First-principles data

CdSiP₂ chalcopyrite, (110)-oriented surface, 10.0-Å-thick slab by HISS+SOC => calculated smallest direct gap 2.046 eV; vs observed: bulk CdSiP2 (I-42d): smallest direct gap 2.71 eV (300 K, reflectance spectra)
LiLaAg₂P₂ (P3̄m1, #164) by DFT (r2SCAN) => calculated smallest direct gap 1.094 eV